Computed values

## a perfect crystal of fcc Cu, pulled normal to (111) at 0 K with the lateral lattice held and no shear, in its smallest cell, which allows no slip, tension positive
RPBE results
normal stress (at 18% strain): 18.4 GPa
normal stress (at 21% strain): 18.8 GPa
normal stress (at 21.75% strain): 18.8 GPa
normal stress (at 22.5% strain): 18.8 GPa
normal stress (at 24% strain): 18.7 GPa
normal stress (at 27% strain): 18.0 GPa

## polar orthorhombic Hf0.5Zr0.5O2 with both Sn substitution (6.25% of cation sites) and uncompensated O-site vacancies (3.12% of O sites), fully relaxed Hf15Zr15Sn2O62 supercell, one special quasi-random structure
HSE06 on r²SCAN+rVV10 geometries results
remark: not checked against measurements
calculated band gap (counting any defect levels): 3.5 eV

## an extra Mg atom in amorphous SiO2 of low density, charge +1, Fermi level at mid-gap, mean over cells' lowest sites
PBEsol on r²SCAN geometries results
remark: not checked against measurements; the glass is a bond-switching model
solution energy (against bulk Mg): 0.90 eV
solution energy (against a free Mg atom): -0.82 eV

## MoP [P-6m2], freestanding 0.84 nm thick membrane with (10-10) surface orientation, made, [0001] transport at 300 K, 6 atomic planes, top and bottom surfaces differ, upper one terminated by P
r²SCAN results
remark: not checked against measurements
ballistic conductance per width (Fermi level shifted by -0.2 eV): 8.85 G₀/nm
ballistic conductance per width (Fermi level shifted by -0.1 eV): 9.32 G₀/nm
ballistic conductance per width (Fermi level shifted by +0.1 eV): 6.65 G₀/nm
ballistic conductance per width (Fermi level shifted by +0.2 eV): 5.35 G₀/nm

## beta-Si3N4 [P63/m], S_{N} center, 3-fold Si-coordinated N site, mean distance 1.74 Å, total magnetic moment 1 μB for q = -2 and 0 μB for q = -3, metastable configuration for q = -2
DD-r²SCAN results
remark: it has rearranged away from the named sites; one charge is never the lowest (negative U)
mass-weighted displacement ΔQ between the charge states (-2/-3): 4.25 amu^½ Å
largest displacement of an atom between the charge states (-2/-3): 0.57 Å

## P42/nmc Hf0.5Zr0.5O2 containing 3.12% uncompensated V_O per O site, coherent with the (001) plane of the polar phase at 0% biaxial strain, in its own most stable orientation, one SQS supercell (Hf16Zr16O62)
HSE06 on r²SCAN+rVV10 geometries results
remark: not checked against measurements
calculated band gap (counting any defect levels): 2.0 eV

## amorphous 1:1:2 indium-gallium-zinc oxide, O atom (bonded to 1 Ga and 2 Zn at 1.82 to 1.95 Å), melt-quench model no. 4, without defects
r²SCAN results
remark: such values missed their lab check; a learned potential made the glass
quadrupole coupling C_Q of ¹⁷O: 4.38 MHz
field-gradient asymmetry η: 0.35

## *CH2C(O)O + *O → *CHC(O)O + *OH on Ru(10-11)
RPBE//rev-vdW-DF2 results
activation barrier from the separately adsorbed reactants: 1.45 eV

## reaction Ir(EtCp)(CO)2* → Ir(cyclo[C(CHCH3)CHCHCHCH])(CO)2* + H* on Ir(111)
harmonic transition-state theory on RPBE//rev-vdW-DF2 results
log10 of the forward rate constant in s⁻¹ (200 °C): 8.1
log10 of the forward rate constant in s⁻¹ (300 °C): 9.0
log10 of the forward rate constant in s⁻¹ (400 °C): 9.7
log10 of the backward rate constant in s⁻¹ (300 °C, per site at unit coverages): 4.7
log10 of the reaction probability per collision from the gas (300 °C): -0.9

## ionization equilibrium [SnCl(H2O)3]⁺ ⇌ H⁺ + [SnCl(OH)(H2O)2] in aqueous media
LC-ωPBE-D3(BJ)/SMD//B3LYP-D4 with no outer waters and a literature proton hydration energy results
remark: the same calculation in ωB97M-V/SMD missed its lab check; the method's mean absolute error on like measurements is 4.1 log units
pKa at 25 °C: 3.8

## gas-phase addition MoO2(acac)2 + H2 → MoH(O)(acac)2(OH), acac: acetylacetonate
transition-state theory with Eckart tunneling on ωB97M-V//ωB97X-D3(BJ) results
remark: not checked against measurements; may be far slower at low pressure
log10 of the rate constant in cm³ molecule⁻¹ s⁻¹ (100 °C, high-pressure limit): -42.0
log10 of the rate constant in cm³ molecule⁻¹ s⁻¹ (200 °C, high-pressure limit): -36.0
log10 of the rate constant in cm³ molecule⁻¹ s⁻¹ (300 °C, high-pressure limit): -32.0
log10 of the rate constant in cm³ molecule⁻¹ s⁻¹ (400 °C, high-pressure limit): -29.1

## amorphous In-Ga-Zn oxide (In:Ga:Zn = 4:1:1), O atom (of those within 4 Å) whose 1s level changes most at an O vacancy (charge +2)
r²SCAN with half a core hole results
remark: such values missed their lab check; a learned potential made the glass; some sites include a lasting rearrangement of the glass
shift of the onset of the O K-edge absorption (relative to the same atom without the defect, mean over the 3 sites where it's bonded to 2 In and 1 Ga): -0.33 eV
shift of the onset of the O K-edge absorption (relative to the same atom without the defect, mean over the 3 sites where it's bonded to 2 In, 1 Ga and 1 Zn): -0.36 eV
shift of the onset of the O K-edge absorption (relative to the same atom without the defect, mean over the 3 sites where it's bonded to 3 In): -0.21 eV
shift of the centroid of the O K-edge absorption (relative to the same atom without the defect, mean over 16 sites): -0.16 eV
shift of the centroid of the O K-edge absorption (relative to the same atom without the defect, lowest of 16 sites): -0.60 eV
shift of the centroid of the O K-edge absorption (relative to the same atom without the defect, highest of 16 sites): 0.80 eV

## gaseous GeMe(NH2)2⁺, singlet, cation of: diamido(methyl)germanium
ωB97X-D3(BJ) results
Hirshfeld charge on the Ge atom: 0.72 e
Hirshfeld charge on the methyl ligand: 0.13 e
Hirshfeld charge on each amido ligand: 0.08 e

## monoclinic HfO2, N_{O} center, charge 0, spin 1/2, on the O site with 3 Hf at a mean 2.08 Å, about C1 symmetry, nucleus: O with 3 Hf at 2.04 to 2.14 Å, 2.8 Å from the atom with the most spin
HSE06 results
remark: this charge is never the stable one
isotropic ¹⁷O hyperfine coupling a: -8.57 MHz
axial ¹⁷O hyperfine coupling b (A∥ = a + 2b): -5.12 MHz
quadrupole coupling eQVzz/h of ¹⁷O: -0.70 MHz
field-gradient asymmetry η: 0.54
net spin on the atom (in its Voronoi cell): 0.030 electrons
net s spin on the atom (in its PAW sphere): 0.001 electrons

## cluster of 6 Mn atoms on a WS2 monolayer, best structure from the search, no reaction with the substrate
HSE06+D3(BJ)//r²SCAN+rVV10 results
remark: the same calculation in r2SCAN+rVV10 missed its lab check; the flat form isn't level
binding energy per atom against isolated adatoms (positive if bound): 0.90 eV
binding energy per atom against free atoms (positive if bound): 1.34 eV

## InGaZnO4 [P2/m], Li_{Zn}-V_{In} associate, cations ordered, In site, first shell of 6 O with mean distance 2.19 Å, m_tot = 2 μB at q = 0 and 1 μB at q = -1
HSE06 results
remark: the same atoms are lower as another defect; such energies were too low in their lab check
vertical emission energy if radiative (electron capture at charge 0): 0.77 eV
vertical photoionization energy (hole release from charge 0): 2.24 eV

## barium-doped HfO2 in the polar Pca2_1 phase, Ba on 3.12% of cation sites with compensating V_O on 1.56% of O sites, (001) film, -3% biaxial strain, Hf31BaO63 SQS cell, homogeneous polarization switching via Pbcm with O crossing the cation planes
HSE06 on r²SCAN+rVV10 geometries results
remark: not checked against measurements
switching barrier: 131.2 meV per formula unit

## Pca2₁ Hf0.5Zr0.5O2 with 6.25% Ge on the cation sites, (001) film, +1% biaxial strain, Hf15Zr15Ge2O64 SQS cell, homogeneous polarization switching via the tetragonal phase
HSE06 on r²SCAN+rVV10 geometries results
remark: the tetragonal structure is distorted
calculated band gap (at the transition state): 5.8 eV

## Ge [Fd-3m], Ge-site O at the (111) ESF, defect charge of 0
PBEsol on rescaled r²SCAN geometries (VASP) results
remark: not checked against measurements
segregation energy (on the site nearest the fault plane, negative if bound): -0.071 eV
segregation energy (on the lowest site near the fault, negative if bound): -0.090 eV

## free-standing (001) slab of polar orthorhombic (Pca21) Hf0.5Zr0.5O2 with 4 cation layers, bulk P_s along c, interleaved Hf and Zr atomic layers, nothing adsorbed, faces named from the direction of P_s as cut
r²SCAN+rVV10 results
remark: not checked against measurements; the film left that phase as it relaxed, and what it became depends on the search
mean bond length of O bound to 2 cations (at the polarization's negative face): 2.03 Å
mean Bader charge of O bound to 2 cations (at the polarization's negative face): -1.28 e
mean bond length of O bound to 3 cations (at the polarization's negative face): 2.06 Å
mean Bader charge of O bound to 3 cations (at the polarization's negative face): -1.28 e
mean bond length of O bound to 4 cations (at the polarization's negative face): 2.24 Å
mean Bader charge of O bound to 4 cations (at the polarization's negative face): -1.37 e

## gaseous c-C4H7F⁺, doublet, cation of: fluorocyclobutane
ωB97X-D3(BJ) results
lowest Hirshfeld spin population on one CH2 group: 0.10
highest Hirshfeld spin population on one CH2 group: 0.37

## gas-phase dissociation SiF3(OiPr)⁻ → SiF2(OiPr) + F⁻
ωB97M-V//ωB97X-D3(BJ) results
remark: not checked against measurements; the ion is at best metastable; a dipole-bound anion wouldn't show in this basis
dissociation energy at 0 K: 3.01 eV

## gas-phase reaction Al(CH3)3 → Al(CH2)(CH3) + CH4
ωB97M-V//PBE0-D3(BJ) results
remark: this method missed its lab check on main-group barriers
activation enthalpy at 298 K (one step): 322.4 kJ/mol

## O-deficient, Ca-doped monoclinic Hf0.5Zr0.5O2 (P21/c), 6.25% of cation sites holding Ca and 3.12% of O sites empty for charge neutrality, coherent with the (001) plane of the polar phase at -2% biaxial strain, in its own most stable orientation, one SQS supercell (Hf15Zr15Ca2O62)
LDA results
remark: not checked against measurements
shortest edge of the pseudocubic cell: 4.902 Å
middle edge of the pseudocubic cell: 5.097 Å
longest edge of the pseudocubic cell: 5.327 Å